Within r²SCAN, LaMg₁₀Ag₂ intermetallic in Fmmm, No. 69 is found to have a reflectance (450 nm) of 69 %, a reflectance (550 nm) of 71 %, a reflectance (633 nm) of 76 % and a reflectance (650 nm) of 76 %. Within r²SCAN+rVV10, Ni₃PdTe₈ (nickel palladium telluride) in C2/m, No. 12 is found to have a field gradient Vzz (Pd) of 1.85 ×10²¹ V/m², a field gradient's asymmetry (Pd) of 0.05, a quadrupole coupling size (Pd) of 29.5 MHz and a highest NQR line (Pd) of 8.83 MHz. Within r²SCAN shifted to the HSE06 gap, SrV₂TeO₈ in C2/m, No. 12 is found to have a refractive index at long wavelengths of 2.18, an electronic permittivity of 4.76, a refractive index at 589 nm of 2.34, a birefringence at long wavelengths of 0.077, a birefringence at 589 nm of 0.148 and a Abbe number of 7.4. Within r²SCAN+rVV10, La₆As₃PS₂ in C2/m, No. 12 is found to have a band centre from the Fermi level (filled shells, As 4p) of -2.39 eV, an electrons per atom (filled shells, P 3p) of 3.8, a band centre from the Fermi level (filled shells, P 3p) of -2.46 eV, an electrons per atom (filled shells, S 3p) of 4.6 and a band centre from the Fermi level (filled shells, S 3p) of -4.35 eV.